Formula	Theory	Remark	Reaction energy with each species adsorbed separately [eV]
reaction Ru(CH2)Cp(CO)2* → RuCp(CO)2* + CH2* on Ru(0001)	r²SCAN+rVV10//rev-vdW-DF2	this method puts whole depositions too far uphill	-0.79
surface reaction HI(ads) → H(ads) + I(ads) on Mo(110)	RPBE//rev-vdW-DF2	not checked against measurements	-2.37